{"formula": "Ni₄GeAs", "sg": "Pnma, No. 62", "xc": "r2SCAN", "crystal density [g/cm^3]": 8.86, "decomposition energy (negative if stable) [meV atom⁻¹]": 46, "cohesive energy per atom [eV/atom]": 4.45, "electronic DOS g(EF) [per eV per atom]": 0.32}
{"formula": "Hf₂NbCo₃", "sg": "R3̄m, No. 166", "xc": "r2SCAN", "crystal density [g/cm^3]": 11.56, "cohesive energy per atom [eV/atom]": 5.74, "electronic DOS g(EF) [per eV per atom]": 0.89}
{"formula": "Pb4Al2O7", "sg": "P-3", "xc": "vdW-DF-cx", "crystal density [g/cm^3]": 7.36, "decomposition energy (negative if stable) [meV atom⁻¹]": 73}
{"formula": "Cs₂Rb₆H₃O", "sg": "R3̄m, No. 166", "xc": "r2SCAN+rVV10", "crystal density [g/cm^3]": 2.54, "decomposition energy (negative if stable) [meV atom⁻¹]": 66, "cohesive energy per atom [eV/atom]": 1.76, "electronic DOS g(EF) [per eV per atom]": 0.26}
{"formula": "YSc₂Ge₆SbTe₁₂", "sg": "P1̄, No. 2", "xc": "r2SCAN", "crystal density [g/cm^3]": 5.61, "decomposition energy (negative if stable) [meV atom⁻¹]": 63, "cohesive energy per atom [eV/atom]": 3.48}
{"formula": "AgMo₂(PO₄)₃", "sg": "C2/c, No. 15", "xc": "r2SCAN+rVV10", "crystal density [g/cm^3]": 4.03, "decomposition energy (negative if stable) [meV atom⁻¹]": 39, "cohesive energy per atom [eV/atom]": 5.43}
{"formula": "ScBO₃ (scandium borate)", "sg": "Pnma, No. 62", "experimental value": "ScBO3 (calcite type, R-3c): density = 3.45 g/cm³", "xc": "r2SCAN", "crystal density [g/cm^3]": 3.36, "decomposition energy (negative if stable) [meV atom⁻¹]": 26, "cohesive energy per atom [eV/atom]": 7.00}
{"formula": "Fe₂Co₃Ga", "sg": "P3̄m1, No. 164", "xc": "r2SCAN", "crystal density [g/cm^3]": 8.67, "cohesive energy per atom [eV/atom]": 4.64, "electronic DOS g(EF) [per eV per atom]": 0.189}
{"formula": "NaFeAs₂O₇", "sg": "C2, No. 5", "xc": "r2SCAN+U", "crystal density [g/cm^3]": 4.19, "decomposition energy (negative if stable) [meV atom⁻¹]": -12}
{"formula": "AgTaF₈", "sg": "Cmmm, No. 65", "xc": "r2SCAN+rVV10", "crystal density [g/cm^3]": 5.62, "decomposition energy (negative if stable) [meV atom⁻¹]": 39, "cohesive energy per atom [eV/atom]": 4.38}
{"formula": "Ga2WN4", "sg": "R-3", "case": "no spin", "xc": "r2SCAN", "crystal density [g/cm^3]": 6.54, "cohesive energy per atom [eV/atom]": 5.15}
{"formula": "Bi₂Se₃ (bismuth(III) selenide)", "sg": "P3̄c1, No. 165", "experimental value": "Bi2Se3 (tetradymite, R-3m): density = 7.51 g/cm³", "xc": "vdW-DF3-opt2", "crystal density [g/cm^3]": 7.19, "decomposition energy (negative if stable) [meV atom⁻¹]": 17}
{"formula": "LaLu(BO3)2", "sg": "Pmc21", "xc": "r2SCAN", "crystal density [g/cm^3]": 6.14, "decomposition energy (negative if stable) [meV atom⁻¹]": 18, "cohesive energy per atom [eV/atom]": 7.09}
{"formula": "BiInS2", "sg": "P21/m", "xc": "r2SCAN+rVV10", "crystal density [g/cm^3]": 6.10, "decomposition energy (negative if stable) [meV atom⁻¹]": 23, "cohesive energy per atom [eV/atom]": 3.39, "electronic DOS g(EF) [per eV per atom]": 0.01}
{"formula": "Co₃Ni₂Pt", "sg": "C2, No. 5", "xc": "r2SCAN", "crystal density [g/cm^3]": 11.72, "decomposition energy (negative if stable) [meV atom⁻¹]": 38, "cohesive energy per atom [eV/atom]": 4.91, "electronic DOS g(EF) [per eV per atom]": 0.59}
{"formula": "TiNb₂S₆", "sg": "P3̄m1, No. 164", "xc": "LDA", "crystal density [g/cm^3]": 4.50, "decomposition energy (negative if stable) [meV atom⁻¹]": 23, "electronic DOS g(EF) [per eV per atom]": 0.60}
{"formula": "InCrS2", "sg": "P2/c", "xc": "r2SCAN", "crystal density [g/cm^3]": 4.71, "decomposition energy (negative if stable) [meV atom⁻¹]": 44, "cohesive energy per atom [eV/atom]": 3.73, "electronic DOS g(EF) [per eV per atom]": 0.04}
{"formula": "MgSb₂O₆ (magnesium antimonate)", "sg": "P4₂/mnm, No. 136", "experimental value": "density = 5.7 g/cm³ (bystromite)", "xc": "r2SCAN+rVV10", "crystal density [g/cm^3]": 6.03, "decomposition energy (negative if stable) [meV atom⁻¹]": -138, "cohesive energy per atom [eV/atom]": 4.75}
{"formula": "Ti₂₀S₂₁", "sg": "Pmm2, No. 25", "xc": "r2SCAN+D3", "crystal density [g/cm^3]": 4.47, "decomposition energy (negative if stable) [meV atom⁻¹]": 31, "electronic DOS g(EF) [per eV per atom]": 0.14}
{"formula": "RbMgSb", "sg": "Cmcm, No. 63", "xc": "r2SCAN", "crystal density [g/cm^3]": 3.67, "decomposition energy (negative if stable) [meV atom⁻¹]": 45, "cohesive energy per atom [eV/atom]": 2.36}
{"formula": "Rb₂Mg₇Te₈", "sg": "P4̄m2, No. 115", "xc": "r2SCAN+rVV10", "crystal density [g/cm^3]": 3.86, "decomposition energy (negative if stable) [meV atom⁻¹]": 57, "cohesive energy per atom [eV/atom]": 3.08}
{"formula": "DyRhIn", "sg": "P6̄2m, No. 189", "xc": "r2SCAN", "crystal density [g/cm^3]": 10.07, "decomposition energy (negative if stable) [meV atom⁻¹]": 7, "electronic DOS g(EF) [per eV per atom]": 0.58}
{"formula": "Th₂Pd₂Sn", "sg": "P4/mbm, No. 127", "xc": "LDA", "crystal density [g/cm^3]": 11.65, "decomposition energy (negative if stable) [meV atom⁻¹]": -52, "electronic DOS g(EF) [per eV per atom]": 0.48}
{"formula": "Mg₂VF₆", "sg": "P4₂/mnm, No. 136", "xc": "r2SCAN+U", "crystal density [g/cm^3]": 3.46, "decomposition energy (negative if stable) [meV atom⁻¹]": 4}